Simulation summary

## monoclinic In4S3 in C2/m, temperature: 600, bands: hse06, carriers: holes, doping: 19
strained cells' stresses (r2SCAN) results
longitudinal (P-wave) modulus fed into AMSET: 43 GPa

## monoclinic BiCaGaO6Ti in Pc
r2SCANh, of the electrons alone, at long wavelengths results
birefringence: 0.050
refraction index: 2.323

## trigonal In2SnTe3 in P-3m1
r2SCAN+rVV10 results
formation energy per atom: -0.34 eV atom⁻¹

## tetragonal Ga5SiSr in P4/mmm
r2SCAN, from the optical spectrum results
Drude plasma frequency: 6.44 eV